Computed values

## low-density amorphous InGaZnO<sub>4</sub> (5.53 g/cm³), O atom (neighbours Ga at 1.78 Å (which has 4 O), In at 1.98 Å (4 O); 3.89 Å from the defect) at an O vacancy (charge +2; the missing O was bonded to 3 In and 1 Zn; nearest metals In at 2.2 Å, In at 2.4 Å, In at 2.8 Å, In at 3.3 Å and Zn at 3.5 Å)
HSE06 on r2SCAN geometries results
remark: such values missed their lab check; a learned potential made the glass; includes a lasting rearrangement of the glass
¹⁷O quadrupolar coupling constant C_Q: -5.97 MHz
η<sub>Q</sub>: 0.75

## amorphous InZnO_x (In/Zn = 1/5), O atom (bonded to 4 Zn at 1.92 to 2.09 Å), pristine structure from quench run 1
LAK on r2SCAN geometries results
remark: such values missed their lab check; a learned potential made the glass; the sign means little, as η is near 1
¹⁷O quadrupolar coupling constant C_Q: 1.51 MHz

## amorphous Ga2O3, O atom (bonded to 4 Ga; 3.41 Å from the defect) at an O vacancy (charge +2; the missing O was bonded to 3 Ga; nearest metals Ga at 1.7 Å, Ga at 2.0 Å, Ga at 2.0 Å, Ga at 3.0 Å and Ga at 3.5 Å)
r2SCAN results
remark: such values missed their lab check; a learned potential made the glass; includes a lasting rearrangement of the glass
¹⁷O quadrupolar coupling constant C_Q: -1.76 MHz
η<sub>Q</sub>: 0.66

## a-In–Ga–Zn–O with cation ratio In:Ga:Zn = 1:1:2, O atom (bonded to 1 In, 1 Ga and 2 Zn at 1.95 to 2.48 Å), pristine structure from quench run 6
r2SCAN results
remark: such values missed their lab check; a learned potential made the glass
¹⁷O quadrupolar coupling constant C_Q: -4.05 MHz
η<sub>Q</sub>: 0.42